Simulation summary

[r2SCAN] antifluorite distrontium silicide, -0.8% biaxial strain in the (001) plane: density = 3.081 g/cm³, mean distance to the nearest neighbour = 3.290 Å, shortest distance from Sr to its first shell of neighbours = 3.290 Å, longest distance from Sr to its first shell of neighbours = 3.290 Å, strain normal to the (001) plane = 0.267 %
[r2SCAN] monoclinic Nb2O8W (space group Cm): density = 5.371 g/cm³, mean distance to the nearest neighbour = 1.843 Å, lattice constant a = 20.51 Å, lattice constant b = 3.785 Å, β of the conventional cell = 90.43 °, mean distance from the Nb site to its 5 nearest neighbours = 1.966 Å
[r2SCAN] tetragonal Lu2SeSi (space group P4/mmm): density = 8.400 g/cm³, mean distance to the nearest neighbour = 2.820 Å, lattice constant a = 4.002 Å, lattice constant c = 5.640 Å, mean distance from the Lu site to its 6 nearest neighbours = 2.827 Å
[PBEsol] monoclinic Ga4LuS8Sc (space group C2/m): density = 4.431 g/cm³, mean distance to the nearest neighbour = 2.398 Å, lattice constant a = 12.83 Å, lattice constant b = 7.268 Å, lattice constant c = 7.406 Å, β of the conventional cell = 125.0 °
[PBEsol] CeZrPd2Sb2 (space group P-3m1) (remark: not the ground state): density = 9.018 g/cm³, mean distance to the nearest neighbour = 2.799 Å, lattice constant a = 4.551 Å, lattice constant c = 7.059 Å, mean distance from the Ce site to its 14 nearest neighbours = 3.373 Å
[r2SCAN] TaZn2 (space group I4/mmm): density = 11.47 g/cm³, mean distance to the nearest neighbour = 2.670 Å, lattice constant a = 2.863 Å, lattice constant c = 11.02 Å, mean distance from the Zn site to its 12 nearest neighbours = 2.756 Å
[r2SCAN] hexagonal P2RhSc6 (space group P-62m): density = 4.166 g/cm³, mean distance to the nearest neighbour = 2.763 Å, lattice constant a = 7.236 Å, lattice constant c = 3.820 Å, mean distance from the Rh site to its 9 nearest neighbours = 2.755 Å
[r2SCAN] orthorhombic Al5As3GaP3 (space group Pmm2): density = 3.344 g/cm³, mean distance to the nearest neighbour = 2.396 Å, lattice constant a = 3.942 Å, lattice constant b = 11.83 Å, lattice constant c = 5.562 Å, mean distance from the As site to its 4 nearest neighbours = 2.442 Å
[r2SCAN] tetragonal sodium tellurate (space group I-42m): density = 2.976 g/cm³, mean distance to the nearest neighbour = 1.963 Å, lattice constant a = 5.736 Å, lattice constant c = 8.059 Å, mean distance from the Na site to its 4 nearest neighbours = 2.316 Å; vs measured: Na2TeO4 (orthorhombic, Pbcn): density 4.28 g/cm³ (measured density)
[r2SCAN] NbCu2Al (space group P4mm): density = 7.373 g/cm³, mean distance to the nearest neighbour = 2.567 Å, lattice constant a = 2.824 Å, lattice constant c = 6.975 Å, mean distance from the Nb site to its 12 nearest neighbours = 2.808 Å
[r2SCAN] cubic Ba2LuO6Pd (space group Fm-3m): density = 7.641 g/cm³, mean distance to the nearest neighbour = 2.188 Å, lattice constant a = 8.276 Å, mean distance from the Lu site to its 6 nearest neighbours = 2.157 Å
[r2SCAN] trigonal C3Hf2Mo (space group P-3m1): density = 11.60 g/cm³, mean distance to the nearest neighbour = 2.256 Å, lattice constant a = 3.211 Å, lattice constant c = 7.840 Å, mean distance from the Mo site to its 6 nearest neighbours = 2.223 Å
[r2SCAN] CaAuZn3 (space group I4mm): density = 7.478 g/cm³, mean distance to the nearest neighbour = 2.660 Å, lattice constant a = 4.139 Å, lattice constant c = 11.23 Å, mean distance from the Ca site to its 16 nearest neighbours = 3.339 Å
[PBEsol] MgZn2Ge3 (space group Cmmm): density = 5.984 g/cm³, mean distance to the nearest neighbour = 2.793 Å, lattice constant a = 4.331 Å, lattice constant b = 12.29 Å, lattice constant c = 3.889 Å, mean distance from the Ge site to its 12 nearest neighbours = 2.906 Å
[r2SCAN] trigonal F6Na2Pd (space group P-3m1): density = 4.034 g/cm³, mean distance to the nearest neighbour = 2.058 Å, lattice constant a = 5.483 Å, lattice constant c = 4.211 Å, mean distance from the Na site to its 12 nearest neighbours = 2.676 Å
[r2SCAN] trigonal ordered Hg0.125Zn0.875S0.75Se0.25 (space group P3m1): density = 4.965 g/cm³, mean distance to the nearest neighbour = 2.359 Å, lattice constant a = 3.894 Å, lattice constant c = 25.69 Å, mean distance from the Hg site to its 4 nearest neighbours = 2.521 Å